fully strained In₀.₅Ga₀.₅P on (001) GaAs, model's 16 P atoms bonded to three Ga and one In in the In0.5Ga0.5P in a stack / PBEsol on HSE06 geometries (remark: atoms' shifts narrowly missed their lab check; one small model of the interface; the alloy is an ordered stand-in) / mean initial-state P 2p binding-energy shift (relative to the mean line inside the In0.5Ga0.5P) 0.09 eV / lowest initial-state P 2p binding-energy shift (relative to the mean line inside the In0.5Ga0.5P) 0.09 eV / highest initial-state P 2p binding-energy shift (relative to the mean line inside the In0.5Ga0.5P) 0.09 eV
dissociative electron attachment to gas-phase LaO(OH) producing LaO⁻ and OH / r2SCAN-D4//ωB97X-D3(BJ) (remark: not checked against measurements) / thermochemical threshold energy at 0 K 3.91 eV
Ir (space group Fm-3m), jump of one solute Ag atom into a neighboring Ir vacancy, 2.72 Å jump with fractional vector 0, 0.5, 0.5 / r2SCAN + a wind-force scattering model (remark: this method missed its lab check; the calculated sign isn't robust; its sign is often wrong in transition metals) / electron-wind coefficient K, the wind's effective charge times the resistivity (negative if pushed along the electron flow) (current along the jump) 0.000 μΩ cm
H-terminated Si(001)-(2×1) except at the reaction site, reaction SiHCl3(g) → SiHCl2* + Cl* (dissociative adsorption; SiHCl2 goes to the Ge atom and Cl to the Si atom) at neighbouring atoms of two dimers in one row (bare Si and bare Ge), 2.36 nm² cell / r2SCAN+rVV10 (remark: not checked against measurements) / adsorption energy before reaction (negative if bound) -0.40 eV / reaction energy (from the separated reactants to the product) -2.30 eV
amorphous SnO2 / HISS (remark: a learned potential made the glass; not checked against measurements; larger cells give narrower gaps) / calculated gap with tail states 2.99 eV
gaseous ZrCl(OH)⁺, doublet, cation of: chloro(hydroxo)zirconium / ωB97X-D3(BJ) / harmonic wavenumber (mode 1 of 6 in ascending order) 121 cm-1 / harmonic wavenumber (mode 2 of 6 in ascending order) 449 cm-1 / harmonic wavenumber (mode 3 of 6 in ascending order) 460 cm-1 / harmonic wavenumber (mode 4 of 6 in ascending order) 475 cm-1 / harmonic wavenumber (mode 5 of 6 in ascending order) 818 cm-1 / harmonic wavenumber (mode 6 of 6 in ascending order) 3876 cm-1
Si(001)-(2×1) surface terminated with hydrogen except at the reaction site, band of the Si-Cl stretch of Cl bonded to Si (the lower in wavenumber of 2 such; 2 modes per cell) at the reacting site after the step SiH2Cl2(g) → SiH2Cl* + Cl* (at the two atoms of one dimer (bare Si and bare C)), 2.4 nm² cell / r2SCAN+rVV10 (remark: the product may have lower forms; less sure, as it couples to atoms that were held) / harmonic wavenumber (intensity-weighted mean) 518 cm-1 / harmonic wavenumber with D in place of H 516 cm-1
O-vacancy defect in an a-Ga-Zn-O film composition of Ga:Zn = 1:1 (atomic), mean over samples / DD-PBE0 + transition-state theory with r2SCAN prefactors (remark: a learned potential made the glass; not checked against measurements) / log10 of the defect's diffusivity in cm²/s (at 100 °C, Fermi level at the conduction band minimum, with trapping at charge 0) -41.4 / log10 of the defect's diffusivity in cm²/s (at 200 °C, Fermi level at the conduction band minimum, with trapping at charge 0) -32.8 / log10 of the defect's diffusivity in cm²/s (at 300 °C, Fermi level at the conduction band minimum, with trapping at charge 0) -27.1 / log10 of the defect's diffusivity in cm²/s (at 400 °C, Fermi level at the conduction band minimum, with trapping at charge 0) -23.1
CaF2 (space group Fm-3m), O on F's site next to O on F's site, charge 0, atom: F with 4 Ca at 2.30 to 2.46 Å, 3.1 Å from the defect / r2SCAN ΔSCF (remark: such values missed their lab check, which had only other elements) / core-level F 1s binding-energy shift (relative to the perfect crystal) 0.13 eV / initial-state part of the F 1s shift (relative to the perfect crystal) 0.18 eV / final-state (screening) part of the F 1s shift (relative to the perfect crystal) -0.05 eV
CH3CH2SH(ads) on the clean (110) face of NiAl, coverage 1.08 per nm², intact / r2SCAN+rVV10 (remark: this method missed its lab check) / adsorption energy (negative if bound) -0.82 eV
adlayer of Me-amd on Ni-terminated δ-Ni2Si(100) (axes b < a < c), 1.57 nm² cell, Me-amd: N,N'-dimethylacetamidinate / optB88-vdW//rev-vdW-DF2 (remark: not checked against measurements) / mean formation energy per adsorbate (0.6 per nm², against CH4(g), NH3(g) and H2(g)) 2.75 eV / mean formation energy per adsorbate (1.3 per nm², against CH4(g), NH3(g) and H2(g)) 2.71 eV / mean formation energy per adsorbate (1.9 per nm², against CH4(g), NH3(g) and H2(g)) 2.71 eV / mean formation energy per adsorbate (2.5 per nm², against CH4(g), NH3(g) and H2(g)) 2.71 eV / mean formation energy per adsorbate (3.2 per nm², against CH4(g), NH3(g) and H2(g)) 2.79 eV / mean formation energy per adsorbate (3.8 per nm², against CH4(g), NH3(g) and H2(g)) 2.89 eV
fcc Cu(001)/O/fcc Cu(001) junction with 7 O atoms per nm², listed from the bottom up, close-packed rows parallel / r2SCAN (remark: an idealized interface) / net Bader charge per area of the O -7.9 e/nm²
amorphous In-Ga-Zn oxide (In:Ga:Zn = 4:2:3), O atom (bonded to 1 In, 1 Ga and 1 Zn; 3.17 Å from the defect) at an O vacancy (charge 0; the missing O was bonded to 1 In, 1 Ga and 1 Zn; nearest metals In at 1.4 Å, Zn at 1.9 Å, Zn at 2.7 Å, Ga at 3.1 Å and In at 3.4 Å) / LAK on r2SCAN geometries (remark: such values missed their lab check; a learned potential made the glass) / quadrupole coupling C_Q of ¹⁷O 4.04 MHz
AP-stacked WSe₂/MoSe₂ vdW heterobilayer (bottom → top, AbA BaB), sites lettered from the bottom, anions in capitals, strained to a common lattice, in an applied vertical field D/ε0, positive upward, atoms held fixed, steps are vacuum above minus below, without the applied field's own drop / r2SCAN+rVV10 (remark: not checked against measurements) / electrostatic potential step at 2 V/nm 2183.8 mV
organosilica glass (SiCOH) with Si:CH3 = 3:1 (model composition Si₃₀C₁₀O₅₅H₃₀), one CO2 molecule, at one cell's bottleneck, in a ring of 11 Si and 11 O atoms, centred 2.1 Å from the nearest atom of the undisturbed glass, closest contact O to H 2.34 Å / r2SCAN+rVV10 (remark: the glass is a bond-switching model) / length of the hop over the barrier 6.9 Å / largest net move of an atom of the glass in the hop over the barrier 1.5 Å / barrier of that single hop from its shallower side (at coarser settings) 0.17 eV / barrier of that single hop from its deeper side (at coarser settings) 0.75 eV
the reaction CHC* → CH* + C* on Ru(10-11) / optB88-vdW//rev-vdW-DF2 (remark: the same calculation in rev-vdW-DF2 missed its lab check) / activation barrier from the adsorbed reactant 0.58 eV